First-principles data

When LaBiO4 (lanthanum bismuth oxide) (I41/a) is calculated with r²SCAN+D3(BJ), the hole mass (harmonic mean over directions) is 3.209 m_e.
When the Co-In compound CoIn2 (P4/mmm) is calculated with HSE06, the density of states within about 0.2 eV of the Fermi level is 0.381 states/eV per atom and the mean Fermi velocity is 8.954 10⁵ m/s.
When TiIrHgAl (F-43m) is calculated with PET-OMat-S (machine-learned potential), the lowest optical phonon at the zone centre (negative if imaginary) is 61.51 cm⁻¹.
When NaHS (sodium bisulfide) (I4/m) (under biaxial strain of -1.2% in the (001) plane) is calculated with PBE0, the theoretical smallest direct gap is 4.707 eV.
We ran vdW-DF-C09 on Ti6AlSb2 (titanium aluminum antimonide) (P-62m) (remark: doubtful: it includes the strain energy of another functional's geometry) and found that its formation energy is -0.4 eV per atom.
We ran r²SCAN on TiCoGe (P-62m) (-3.6% uniaxial strain along [11-20]) (remark: without LO-TO splitting) and found that its highest zone-center phonon frequency is 330 cm⁻¹.
When SrZn2F6 (strontium zinc fluoride) (P-31m) (+2% strain along [1-100], no Poisson relaxation) is calculated with PBEsol, the static dielectric constant is 8.
We ran PET-OMat-S (machine-learned potential) on Cd2Zn3Se3TeS (Cm) and found that its shear modulus (Hill average) is 20.89 GPa, its Young's modulus (Hill average) is 54.79 GPa, its Poisson's ratio (Hill average) is 0.312, its longitudinal speed of sound in a polycrystal is 3.844 km/s, its transverse speed of sound in a polycrystal is 2.010 km/s and its elastic Debye temperature is 225.2 K.